Computed values

Crystal; Case; Theory; Remark; ΔE_r for forming the adsorbed products from the non-interacting reactants [eV]; Overall reaction energy, separated reactants to separated products [eV]
OH-terminated amorphous HfO2 (6.7 OH nm⁻²); "reaction O-H* + Hf(OiPr)4 → O-Hf(OiPr)3* + iPrOH (Hf(OiPr)4 = tetraisopropoxohafnium) at a full inhibitor layer of aniline (bound by aniline + OH* → C6H6N* + H2O; 4.2 per nm²), less one molecule per cell,, surface cell area 1.19 nm²"; HSE06-D3(BJ)//r2SCAN+rVV10; "not checked against measurements; a surface atom is drawn up, over an unknown barrier; one patch of a glass that a learned potential made"; -0.47; 0.24